With PBE, we obtain for a neutral Ge vacancy (site 1 of 5) in Ge5Si9 [P1] (28-atom cell, Ge-rich) an E_f of 3.33 eV.
With PBE, we obtain for a neutral Se monovacancy (V_Se) (next to 1 Bi and 2 Sb) in a sheet of BiSbSe2Te (20-atom supercell, elemental reference states) (remark: doubtful: it includes the strain energy of another functional's geometry) an E_f of 1.35 eV.